First-principles data

Crystal  Space group  Method  Absorption of a small sphere in water (400 to 700 nm) [μm²/μm³]  Absorption of a small sphere in water (700 to 1350 nm) [μm²/μm³]
tetragonal Rh2 Sn2 Zn1  P4/mbm  r²SCAN  17  5.9